Calculated properties

crystal	space group	case	theory	enthalpy of formation [eV per atom]
potassium gallium germanide (KGaGe)	P6₃/mmc	-	DFT (r2SCAN)	-0.29
Sc5HfN6	C2/m	-	DFT (r2SCAN)	-2.19
RuBe₈Sn₃Si₄P₁₆	I-4	-	DFT (r2SCAN)	-0.33
Lu7Y8CoO16(O2)8	Cm	-	DFT (r2SCAN)	-3.04
HfMn3	P3m1	no spin	DFT (r2SCAN)	0.23
scandium indium sulfide (ScInS₃)	I4₁/amd	-	r2SCAN+rVV10	-1.46
chalcopyrite BeSnAs₂	-	-	hybrid DFT (HSE06)	-0.25
Pd(AsF₆)₂	P-1	-	r2SCAN+rVV10	-2.14